Crystal, Symmetry, System, Theory, Result
PbSn3Te4, No. 221, "tellurium 3d core state, reference: NiTe2, in space group 164", r2SCAN, core-level-to-VBM binding energy difference 572.78 eV; BE shift 0.16 eV; initial-state contribution to the binding energy shift -0.22 eV; BE shift due to core-hole screening 0.38 eV
stannite Cu2ZnGeS4, -, "germanium 3d core state, reference: germanium, in space group 227", r2SCAN, core-level-to-VBM binding energy difference 30.69 eV; BE shift 1.33 eV; initial-state contribution to the binding energy shift 1.19 eV; BE shift due to core-hole screening 0.14 eV
Zr3SnO8, No. 215, "oxygen 1s core state, reference: IrO2, in space group 136", r2SCAN, core-level-to-VBM binding energy difference 527.74 eV; BE shift -2.26 eV; initial-state contribution to the binding energy shift -3.71 eV; BE shift due to core-hole screening 1.45 eV
Bi2O2Te, No. 139, tellurium 3d5/2 core state, HSE06, core-level-to-VBM binding energy difference 568.63 eV